According to r2SCAN with HSE06 band edges, the Bi self-interstitial (Bi$_\text{i}$) in zircon-type VBiO$_4$ (remark: further charges may be stable) has an unpaired-electron count n$_{unp}$ at a net charge of +3 of 0.00, an unpaired-electron count n$_{unp}$ at a net charge of +2 of 1 and an unpaired-electron count n$_{unp}$ at a net charge of +1 of 0.00.
At the r2SCAN with HSE06 band edges level, a Ni-for-Sc substitution (NiSc) in ScCuSrSe$_3$ (space group No. 11) (remark: further charges may be stable) shows an unpaired-electron count n$_{unp}$ at a net charge of -1 of 2.
At the r2SCAN with HSE06 band edges level, C on In's site in MgZrIrIn (space group F-43m) shows an unpaired-electron count n$_{unp}$ at a net charge of 0 of 1 and an unpaired-electron count n$_{unp}$ at a net charge of -1 of 0.00.
According to r2SCAN with HSE06 band edges, the Ba self-interstitial (Ba$_\text{i}$) in BaPdP$_2$O$_8$ (space group No. 12) (remark: further charges may be stable) has an unpaired-electron count n$_{unp}$ at a net charge of +2 of 0.00, an unpaired-electron count n$_{unp}$ at a net charge of +1 of 1 and an unpaired-electron count n$_{unp}$ at a net charge of 0 of 2.
At the r2SCAN+rVV10 with HSE06 band edges level, an I monovacancy (VI) in antiperovskite K$_3$OI shows an unpaired-electron count n$_{unp}$ at a net charge of +1 of 0.00, an unpaired-electron count n$_{unp}$ at a net charge of 0 of 1 and an unpaired-electron count n$_{unp}$ at a net charge of -1 of 0.00.
At the r2SCAN with HSE06 band edges level, an O monovacancy (VO) in pyrochlore-type Sc$_2$Si$_2$O$_7$ (on the 48f position with (x, y, z) = (0.43, 0.12, 0.12)) (remark: further charges may be stable) shows an unpaired-electron count n$_{unp}$ at a net charge of +2 of 0.00, an unpaired-electron count n$_{unp}$ at a net charge of +1 of 1 and an unpaired-electron count n$_{unp}$ at a net charge of 0 of 0.00.
At the r2SCAN+rVV10 with HSE06 band edges level, a H monovacancy (VH) in C$_6$H$_3$N$_2$SBr (space group No. 2) (site multiplicity 2, Wyckoff letter i, coordinates 0.16, 0.39, 0.13) (remark: further charges may be stable) shows an unpaired-electron count n$_{unp}$ at a net charge of 0 of 1 and an unpaired-electron count n$_{unp}$ at a net charge of -1 of 0.00.
At the r2SCAN+rVV10 with HSE06 band edges level, a Ba monovacancy (VBa) in rock salt BaSe (space group No. 225) shows an unpaired-electron count n$_{unp}$ at a net charge of -1 of 1 and an unpaired-electron count n$_{unp}$ at a net charge of -2 of 0.00.
According to r2SCAN with HSE06 band edges, S vacancy in Ag2CdSiS4 (space group Pmn21) (site 2a at 0 0.39 0.87) has an unpaired-electron count n$_{unp}$ at a net charge of +2 of 0.00, an unpaired-electron count n$_{unp}$ at a net charge of 0 of 0.00, an unpaired-electron count n$_{unp}$ at a net charge of -1 of 1 and an unpaired-electron count n$_{unp}$ at a net charge of -2 of 0.00.
At the r2SCAN+rVV10 with HSE06 band edges level, an As antisite on the Ga site (AsGa) in Ga$_2$InAs$_3$ (space group No. 9) (site 4a: 0.0 0.42 -0.0) shows an unpaired-electron count n$_{unp}$ at a net charge of +2 of 0.00, an unpaired-electron count n$_{unp}$ at a net charge of +1 of 1 and an unpaired-electron count n$_{unp}$ at a net charge of 0 of 0.00.
According to r2SCAN with HSE06 band edges, Zr on Y's site in YOF (space group P21/c) has an unpaired-electron count n$_{unp}$ at a net charge of +1 of 0.00, an unpaired-electron count n$_{unp}$ at a net charge of 0 of 1, an unpaired-electron count n$_{unp}$ at a net charge of -1 of 0.00, an unpaired-electron count n$_{unp}$ at a net charge of -2 of 1 and an unpaired-electron count n$_{unp}$ at a net charge of -3 of 0.00.
At the r2SCAN with HSE06 band edges level, a N-for-O substitution (NO) in AgSO$_3$F (space group No. 4) (site 2a: 0.06 0.27 0.75) (remark: further charges may be stable) shows an unpaired-electron count n$_{unp}$ at a net charge of 0 of 1 and an unpaired-electron count n$_{unp}$ at a net charge of -1 of 0.00.
At the r2SCAN with HSE06 band edges level, an interstitial H atom (H$_\text{i}$) in GeAt$_4$O$_{12}$ (space group No. 2) shows an unpaired-electron count n$_{unp}$ at a net charge of +1 of 0.00, an unpaired-electron count n$_{unp}$ at a net charge of 0 of 1 and an unpaired-electron count n$_{unp}$ at a net charge of -1 of 0.00.
According to r2SCAN with HSE06 band edges, the O self-interstitial (O$_\text{i}$) in α-AlAsO$_4$ has an unpaired-electron count n$_{unp}$ at a net charge of +1 of 1, an unpaired-electron count n$_{unp}$ at a net charge of 0 of 0.00, an unpaired-electron count n$_{unp}$ at a net charge of -1 of 1 and an unpaired-electron count n$_{unp}$ at a net charge of -2 of 0.00.
At the r2SCAN with HSE06 band edges level, the Mg self-interstitial (Mg$_\text{i}$) in ordered Mg$_{0.5}$Cd$_{0.5}$O (space group No. 166) (remark: further charges may be stable) shows an unpaired-electron count n$_{unp}$ at a net charge of +2 of 0.00 and an unpaired-electron count n$_{unp}$ at a net charge of +1 of 1.
At the r2SCAN with HSE06 band edges level, an interstitial Li atom (Li$_\text{i}$) in scheelite-type CaSeO$_4$ (remark: further charges may be stable) shows an unpaired-electron count n$_{unp}$ at a net charge of +1 of 0.00 and an unpaired-electron count n$_{unp}$ at a net charge of 0 of 1.
At the r2SCAN with HSE06 band edges level, N on B's site in Mg3BN3 (space group P63/mmc) shows an unpaired-electron count n$_{unp}$ at a net charge of +2 of 0.00, an unpaired-electron count n$_{unp}$ at a net charge of +1 of 1, an unpaired-electron count n$_{unp}$ at a net charge of 0 of 0.00 and an unpaired-electron count n$_{unp}$ at a net charge of -1 of 1.
According to r2SCAN with HSE06 band edges, a Sr antisite on the Sc site (SrSc) in Sr$_2$Sc$_2$B$_4$O$_{11}$ (space group No. 2) (remark: further charges may be stable) has an unpaired-electron count n$_{unp}$ at a net charge of 0 of 1 and an unpaired-electron count n$_{unp}$ at a net charge of -1 of 0.00.
At the r2SCAN with HSE06 band edges level, a Fe-for-Ga substitution (FeGa) in ordered GaSb$_{0.5}$P$_{0.5}$ (space group No. 122) shows an unpaired-electron count n$_{unp}$ at a net charge of 0 of 5, an unpaired-electron count n$_{unp}$ at a net charge of -1 of 4 and an unpaired-electron count n$_{unp}$ at a net charge of -2 of 3.
According to r2SCAN with HSE06 band edges, a Be-for-Al substitution (BeAl) in AlAgO$_2$ (space group No. 33) (remark: further charges may be stable) has an unpaired-electron count n$_{unp}$ at a net charge of 0 of 1 and an unpaired-electron count n$_{unp}$ at a net charge of -1 of 0.00.
At the r2SCAN with HSE06 band edges level, a W antisite on the Zn site (WZn) in monoclinic WZnO$_4$ (remark: further charges may be stable) shows an unpaired-electron count n$_{unp}$ at a net charge of +4 of 0.00, an unpaired-electron count n$_{unp}$ at a net charge of +3 of 1, an unpaired-electron count n$_{unp}$ at a net charge of +2 of 2, an unpaired-electron count n$_{unp}$ at a net charge of +1 of 3 and an unpaired-electron count n$_{unp}$ at a net charge of 0 of 2.
According to r2SCAN with HSE06 band edges, a Fe-for-Zn substitution (FeZn) in ZnCa$_2$O$_3$ (space group No. 36) (remark: further charges may be stable) has an unpaired-electron count n$_{unp}$ at a net charge of +2 of 4, an unpaired-electron count n$_{unp}$ at a net charge of +1 of 5 and an unpaired-electron count n$_{unp}$ at a net charge of 0 of 4.
At the r2SCAN with HSE06 band edges level, an interstitial Li atom (Li$_\text{i}$) in RbHSO$_4$ (space group No. 7) (remark: further charges may be stable) shows an unpaired-electron count n$_{unp}$ at a net charge of +1 of 0.00 and an unpaired-electron count n$_{unp}$ at a net charge of 0 of 1.
According to r2SCAN with HSE06 band edges, the Sc self-interstitial (Sc$_\text{i}$) in WSc$_2$O$_6$ (space group No. 136) (remark: further charges may be stable) has an unpaired-electron count n$_{unp}$ at a net charge of +3 of 0.00, an unpaired-electron count n$_{unp}$ at a net charge of +2 of 1 and an unpaired-electron count n$_{unp}$ at a net charge of +1 of 0.00.